Computed values

RbNa2Fe2F7 (space group I4/mmm) / PBE+U / maximum spin magnetic moment on a single atom: 3.760 Bohr magnetons
orthorhombic LaScO3 (space group Pnma, #62) / revTPSS (remark: doubtful: it includes the strain energy of another functional's geometry) / formation enthalpy: -3.57 eV/atom